Simulation summary

Crystal & System & Method & Remark & Result \\
\hline
amorphous indium gallium zinc oxide with an atomic ratio of In:Ga:Zn = 1:3:6 & Zn atom (bonded to 4 O; 3.46 Å from the defect) at an O vacancy (charge 0; the missing O was bonded to 2 Ga and 1 Zn; nearest metals Ga at 1.5 Å, Ga at 1.6 Å, Zn at 2.4 Å, Ga at 3.3 Å and Zn at 3.5 Å) & HSE06 on r2SCAN geometries & such values missed their lab check; a learned potential made the glass & zinc-67 quadrupolar coupling C_Q 26.8 MHz \\
amorphous Ga-Zn-O with Ga:Zn = 1:1 & Zn atom (bonded to 4 O at 1.96 to 2.07 Å), defect-free, melt-quenched sample 4 & LAK on r2SCAN geometries & such values missed their lab check; a learned potential made the glass & zinc-67 quadrupolar coupling C_Q 21.6 MHz \\
amorphous Ga-Zn-O with Ga:Zn = 1:2 & Zn atom (neighbours O at 1.85, 1.90, 2.03 and 2.31 Å; nearest metal Zn at 2.82 Å; 2.3 Å from the defect) at an O vacancy (charge +2; the missing O was bonded to 1 Ga and 2 Zn; nearest metals Zn at 2.3 Å, Zn at 2.6 Å, Ga at 2.9 Å, Zn at 3.1 Å and Zn at 3.1 Å) & HSE06 on r2SCAN geometries & such values missed their lab check; a learned potential made the glass; the sign means little, as η is near 1 & zinc-67 quadrupolar coupling C_Q -40.2 MHz; quadrupole asymmetry parameter η 0.97 \\
amorphous Ga-Zn-O with Ga:Zn = 2:1 & Zn atom (bonded to 4 O at 1.92 to 2.09 Å), defect-free, melt-quenched sample 3 & LAK on r2SCAN geometries & such values missed their lab check; a learned potential made the glass & zinc-67 quadrupolar coupling C_Q -15.2 MHz \\
non-crystalline InGaZnO₄ formed by cooling at 3 kelvin per picosecond & Zn atom (bonded to 4 O; to 5 O without the defect; 3.30 Å from the defect) at interstitial H (charge +1; as a hydroxyl; nearest metals Ga at 2.3 Å, Ga at 2.6 Å, In at 2.8 Å, Zn at 2.9 Å and In at 3.0 Å) & LAK on r2SCAN geometries & such values missed their lab check; a learned potential made the glass; includes a lasting rearrangement of the glass & zinc-67 quadrupolar coupling C_Q 24.6 MHz \\
amorphous indium gallium zinc oxide with an atomic ratio of In:Ga:Zn = 2:1:3 & Zn atom (bonded to 4 O; 2.81 Å from the defect) at interstitial H (charge +1; as a hydroxyl; nearest metals In at 2.4 Å, Zn at 2.4 Å, Zn at 2.5 Å, Zn at 2.6 Å and Zn at 2.7 Å) & LAK on r2SCAN geometries & such values missed their lab check; a learned potential made the glass & zinc-67 quadrupolar coupling C_Q 23.6 MHz \\
amorphous In-Zn-O with In:Zn = 1:2 & Zn atom (bonded to 4 O; 3.22 Å from the defect) (the higher in coupling of 2 such) at an O vacancy (charge 0; the missing O was bonded to 2 In and 2 Zn; nearest metals In at 1.7 Å, Zn at 2.1 Å, Zn at 2.4 Å, In at 2.6 Å and Zn at 3.2 Å) & LAK on r2SCAN geometries & such values missed their lab check; a learned potential made the glass; it may ionize in a larger cell & zinc-67 quadrupolar coupling C_Q 27.7 MHz \\
amorphous indium gallium zinc oxide with an atomic ratio of In:Ga:Zn = 5:1:6 & Zn atom (bonded to 4 O; 3.65 Å from the defect) at an O vacancy with one H 2.7 Å away (charge -1; as H on metal; the missing O was bonded to 1 In, 1 Ga and 1 Zn; the metals nearest to the vacant site are Ga at 1.6 Å, Zn at 1.7 Å, In at 2.3 Å, Zn at 3.2 Å and Zn at 3.7 Å) & r²SCAN & such values missed their lab check; a learned potential made the glass; it may ionize in a larger cell; metals trap two of the electrons, and in HSE06 such forms are almost never as stable as charge +1 & zinc-67 quadrupolar coupling C_Q -16.6 MHz; quadrupole asymmetry parameter η 0.57 \\
amorphous In-Zn-O with In:Zn = 1:3 & Zn atom (bonded to 4 O; to 5 O without the defect; 1.96 Å from the defect) at an O vacancy holding one H (charge -1; as H on metal; the missing O was bonded to 1 In and 3 Zn; nearest metals In at 1.7 Å, Zn at 1.9 Å, Zn at 2.0 Å, Zn at 2.2 Å and Zn at 3.1 Å) & LAK on r2SCAN geometries & such values missed their lab check; a learned potential made the glass; it may ionize in a larger cell; metals trap two of the electrons, and in HSE06 such forms are almost never as stable as charge +1 & zinc-67 quadrupolar coupling C_Q -17.5 MHz \\
amorphous In-Zn oxide (In:Zn = 2:1) & Zn atom (bonded to 3 O; to 4 O without the defect; 3.25 Å from the defect) at interstitial H (charge -1; as a hydroxyl; nearest metals In at 2.2 Å, In at 2.5 Å, Zn at 2.5 Å, In at 2.9 Å and Zn at 3.2 Å) & LAK on r2SCAN geometries & such values missed their lab check; a learned potential made the glass; it may ionize in a larger cell; metals trap two of the electrons, and in HSE06 such forms are almost never as stable as charge +1 & zinc-67 quadrupolar coupling C_Q 49.9 MHz \\
amorphous Ga-Zn-O with Ga:Zn = 5:1 & Zn atom (bonded to 5 O; 3.17 Å from the defect) at an O vacancy holding one H (charge -1; as H on metal; the missing O was bonded to 3 Ga; nearest metals Ga at 1.6 Å, Ga at 2.1 Å, Ga at 2.2 Å, Zn at 3.2 Å and Ga at 3.6 Å) & LAK on r2SCAN geometries & such values missed their lab check; a learned potential made the glass; metals trap two of the electrons & zinc-67 quadrupolar coupling C_Q 27.2 MHz \\
amorphous In-Zn oxide (In:Zn = 1:1) & Zn atom (bonded to 5 O at 1.94 to 2.23 Å), defect-free, quenched sample 6 & LAK on r2SCAN geometries & such values missed their lab check; a learned potential made the glass & zinc-67 quadrupolar coupling C_Q -17.8 MHz \\
amorphous Ga-Zn-O with Ga:Zn = 1:5 & Zn atom (bonded to 4 O; 3.95 Å from the defect) at interstitial H (charge -1; as a hydroxyl; nearest metals Zn at 2.5 Å, Zn at 2.6 Å, Zn at 2.7 Å, Zn at 2.8 Å and Zn at 2.9 Å) & r²SCAN & such values missed their lab check; a learned potential made the glass; metals trap two of the electrons, and in HSE06 such forms are almost never as stable as charge +1; includes a lasting rearrangement of the glass & zinc-67 quadrupolar coupling C_Q 13.7 MHz; quadrupole asymmetry parameter η 0.20 \\
amorphous In-Zn-O with In:Zn = 1:5 & Zn atom (bonded to 4 O; 2.32 Å from the defect) at two interstitial H from a split H2 (charge 0; as one H on metal and a hydroxyl; the metals nearest to either H are Zn at 1.7 Å, Zn at 1.7 Å, Zn at 2.3 Å, Zn at 2.4 Å and Zn at 2.6 Å) & r²SCAN & such values missed their lab check; a learned potential made the glass & zinc-67 quadrupolar coupling C_Q -15.9 MHz; quadrupole asymmetry parameter η 0.12 \\
amorphous indium gallium zinc oxide with an atomic ratio of In:Ga:Zn = 1:1:2 & Zn atom (bonded to 4 O at 1.87 to 2.09 Å), defect-free, melt-quenched sample 7 & LAK on r2SCAN geometries & such values missed their lab check; a learned potential made the glass & zinc-67 quadrupolar coupling C_Q -22.3 MHz \\
amorphous indium gallium zinc oxide with an atomic ratio of In:Ga:Zn = 3:2:1 & Zn atom (bonded to 4 O; 3.82 Å from the defect) at an O vacancy (charge 0; the missing O was bonded to 1 In, 1 Ga and 1 Zn; nearest metals Zn at 1.5 Å, Ga at 1.7 Å, In at 2.5 Å, In at 3.1 Å and Ga at 3.4 Å) & r²SCAN & such values missed their lab check; a learned potential made the glass & zinc-67 quadrupolar coupling C_Q -22.9 MHz; quadrupole asymmetry parameter η 0.51 \\
amorphous indium gallium zinc oxide with an atomic ratio of In:Ga:Zn = 1:1:4 & Zn atom (bonded to 4 O; to 5 O without the defect; 2.56 Å from the defect) at an O vacancy (charge 0; the missing O was bonded to 1 In, 1 Ga and 2 Zn; nearest metals Ga at 1.6 Å, Zn at 1.7 Å, In at 2.1 Å, Zn at 2.6 Å and Ga at 3.3 Å) & HSE06 on r2SCAN geometries & such values missed their lab check; a learned potential made the glass & zinc-67 quadrupolar coupling C_Q 27.6 MHz \\